formula	symmetry	system	method	result	lab value
tetragonal intermetallic Fe2Co3Ag3	P4mm	in the Fe2Co3Cu3 lattice	DFT-PBEsol	average distance from each atom to its closest neighbor 2.378 Å; mean bond length between the Ag site and its 12 nearest neighbours 2.570 Å	-
trigonal S3Se4Sn4Te	P3m1	+3% uniaxial strain parallel to [0001]	rev-vdW-DF2	volume per atom 26 Å³/atom	-
tetragonal Au4BrN	I-4m2	-	DFT-PBEsol	volume per atom 18 Å³/atom	-
D03 Fe3Ga	Fm-3m	on the lattice of Fe3Al	DFT-PBEsol	magnetic moment per atom 1.5 Bohr magnetons per atom	-
rhombohedral CsGeCl3	R3m	+1.5% uniaxial strain along [1-100]	HSE06@PBE	calculated direct gap Eg,dir 2.833 eV	-
monoclinic strontium ruthenium tin oxide (Sr2RuSnO6)	C2/m	+1% uniaxial strain parallel to [100]	DFT-PBEsol	distance from Sn to its farthest first-shell neighbor 2.067 Å; average lateral strain -0.320 %	-
Fe7Pd	Cmmm	+2% uniaxial strain along [100]	EAM (force field)	volume per atom 12 Å³/atom	-
half-Heusler PtSbY	-	-	r2SCAN+SOC	min. optical phonon freq. at Γ (imag. as negative) 126.4 cm-1	-
trigonal HfS2Se6Sn3	P3m1	-0.8% (0001) biaxial strain	PBE+D3(BJ)	lattice constant a 3.740 Å; unit-cell edge length c 24.12 Å; crystallographic density Dx 6.095 g/cm3; average distance from each atom to its closest neighbor 2.660 Å; smallest first-neighbour distance of tin 2.607 Å; distance from Sn to its farthest first-shell neighbor 2.704 Å	-
rhombohedral vanadium iron oxide (VFeO3)	R3	-	DFT-PBE	volume per atom 10 Å³/atom	-
orthorhombic magnesium beryllium hydride (MgBe2H6)	C222	-	mBJ	hole effective mass (harmonic mean over directions) 1.681 m0	-
PtCu	Pm-3m	-	DFT-PBE	crystallographic density Dx 15.55 g/cm3; average distance from each atom to its closest neighbor 2.618 Å; lattice constant a 3.023 Å; smallest separation between any platinum atom and another atom 2.618 Å	PtCu (hongshiite, R-3m): density = 15.63 g/cm³